compound & system & method & remark & result \\
\hline
SiO₂(101) (α-cristobalite, 4.9 single silanols/nm²) & band of the antisymmetric Si-O stretch of O bonded to two Si (one mode per cell) at the reacting site after the step O-SiH2I* + H2O → O-SiH2(OH)* + HI (earlier: SiH2I2 binds at O-H and loses I as HI), supercell cross-section 1.6 nm² & r2SCAN+rVV10 & such values missed their lab check in r2SCAN+rVV10; the product may have lower forms & harmonic wavenumber 1184 cm⁻¹; vibrational wavenumber in the harmonic approximation with hydrogen exchanged for deuterium 1179 cm⁻¹ \\
clean 2×1-reconstructed Si(001) surface & band of the Si-H stretch of SiH bonded to three Si (one mode per cell) at the reacting site after the step SiHCl3(g) → SiCl3* + H* (at the two atoms of one dimer (bare Si and bare Si)), supercell cross-section 2.4 nm² & r2SCAN+rVV10 & the product may have lower forms & harmonic wavenumber 2168 cm⁻¹; anharmonicity-corrected wavenumber (Morse model) 2088 cm⁻¹; vibrational wavenumber in the harmonic approximation with hydrogen exchanged for deuterium 1560 cm⁻¹ \\